tetragonal Ca2In2Mg2N (I41/amd), (100) slab, outermost layer Ca2In2Mg2N, subsurface Ca2In2Mg2N | r2SCAN | E_vac − EF 3.42 eV
cubic NbRhSb (F-43m), (111) slab, outermost layer Sb, subsurface Rh | r2SCAN | E_vac − EF 4.91 eV